Computed values

Task: estimate the HSE06@PBE result for Na2OSe [P31m, no. 157].
Answer: calculated band gap 1.78 eV

Q: What does MACE-MPA-0 (machine-learned potential) give for MnFeCo2Ni4 [Pmm2] (+1.2% uniaxial strain along [001])?
A: The energy relative to the unstrained cell is 0.866 meV/atom and the uniaxial stress, positive in tension is 2.078 GPa.

Task: estimate the MACE-MPA-0 (machine-learned potential) result for calcium yttrium niobium oxide (Ca2YNbO6) [Cc, no. 9].
Answer: lowest optical phonon at the zone centre (negative if imaginary) 24.42 cm⁻¹

Task: estimate the PBE result for S2Se3TeZr3 [R3, no. 146] (on the lattice of Pt3TeSe3S2).
Answer: calculated band gap 0.00 eV